r2SCAN run on ZnPt3Ba4 (Pmm2, orthorhombic) (remark: metallic, and in good metals electrons carry most of the heat) finished: bulk over shear modulus = 2.47, longitudinal sound speed = 2.62 km/s, transverse sound speed = 1.34 km/s, mean sound speed = 1.50 km/s, Debye temperature = 142 K, minimum lattice thermal conductivity = 0.30 W/(m K)
r2SCAN run on GaInN2 (Pmc21, orthorhombic) finished: bulk over shear modulus = 2.11, longitudinal sound speed = 6.38 km/s, transverse sound speed = 3.44 km/s, mean sound speed = 3.84 km/s, Debye temperature = 482 K, minimum lattice thermal conductivity = 1.3 W/(m K)
r2SCAN run on RuNiSe4 (P21/c, monoclinic) finished: bulk over shear modulus = 1.41, longitudinal sound speed = 5.31 km/s, transverse sound speed = 3.20 km/s, mean sound speed = 3.54 km/s, Debye temperature = 402 K, minimum lattice thermal conductivity = 0.95 W/(m K)
r2SCAN run on Sn2Pd7Sr3 (R-3m, rhombohedral) (remark: metallic, and in good metals electrons carry most of the heat) finished: bulk over shear modulus = 2.69, longitudinal sound speed = 3.97 km/s, transverse sound speed = 1.98 km/s, mean sound speed = 2.22 km/s, Debye temperature = 240 K, minimum lattice thermal conductivity = 0.58 W/(m K)